First-principles data

UO3 in P6/mmm / rVV10 / lowest optical phonon at the zone centre (negative if imaginary): -270.5 cm⁻¹ / onset of strong absorption (10 per μm): 1.546 eV / reflectance at 589 nm: 41.09 % / refractive index at 589 nm: 4.123 / extinction coefficient at 589 nm: 1.322 / refractive index at 193 nm: 1.234
monoclinic VNi2S6 in C2/m, monoclinic / rVV10 / density of states within about 0.2 eV of the Fermi level: 0.507 states/eV per atom / spin polarisation near the Fermi level: 60.32 % / shear modulus (Hill average): 11.67 GPa / Young's modulus (Hill average): 32.19 GPa / largest spin moment on one atom: 0.914 μB / Poisson's ratio (Hill average): 0.380